Within r2SCAN+rVV10, a film of cubic CuCl (100) on tetragonal ZnSiAs₂ (100), coincidence cell 3 is found to have a work of separation W_sep of 0.94 J/m², a closest atomic contact across the interface of 2.23 Å and a potential step due to the interface dipole of -0.31 eV. Within r2SCAN+rVV10, a film of cubic InAs (110) on orthorhombic BaCeO₃ (001) is found to have an ideal work of separation of 1.21 J/m², a minimum distance across the interface d_min of 2.13 Å and an interfacial dipole shift of 1.50 eV. Within r2SCAN+rVV10, Ni (111) on top of MgWO₄ (010) (remark: this method failed a lab check: a work of adhesion's change between two substrates) is found to have an ideal work of separation of 0.86 J/m², a Wad (capped at 2γ_metal) of 0.86 J/m² and a contact angle (CA) of 131 degrees. Within r2SCAN+rVV10, Pnma Ni2Si(101) on Immm CsO(010) (remark: this method failed a lab check: work of separation) is found to have an ideal work of separation of 1.29 J/m².